With r²SCAN+rVV10, we obtain for Sn$_{2}$In$_{3}$Cu$_{3}$Pt$_{2}$Hf$_{5}$ [R3m, rhombohedral] a volume of 20 Å³/atom.
Calculations on GaNa$_{2}$TeO$_{4}$F$_{3}$ [Imma, orthorhombic] with r2SCAN yield a volume of 12 Å³/atom.